Computed values

1. MgZrTe3 (space group R-3, rhombohedral): r2SCAN+rVV10 E_form -1.0 eV/atom
2. GaSbTe (space group R-3m): r2SCAN+rVV10 E_form -0.2 eV/atom
3. Sn2Sb2O5 (space group C222_1, orthorhombic): r²SCAN E_form -1.5 eV/atom
4. MnFeCo2 (space group Pmm2, orthorhombic): OFR2 E_form 0.0 eV/atom
5. AuScTe3 (space group P63/mmc): r2SCAN+rVV10 E_form -0.5 eV/atom
6. Sr3La2Sb4 (space group Pnma): r²SCAN E_form -1.4 eV/atom
7. NaMn2FeO4 (space group Pmn2_1, orthorhombic): r2SCAN+U E_form -1.9 eV/atom
8. InGa3O6 (space group R3): r²SCAN E_form -2.0 eV/atom
9. Y2GeTe4 (space group Cm, monoclinic): r2SCAN+rVV10 E_form -1.2 eV/atom
10. Hf7Si (space group Fmmm): r²SCAN E_form -0.2 eV/atom
11. Cu3Zn2O5 (space group C2/m, monoclinic): r2SCAN+rVV10 E_form -1.1 eV/atom
12. AgBiRuO4 (space group Pnma): r2SCAN+rVV10 E_form -1.0 eV/atom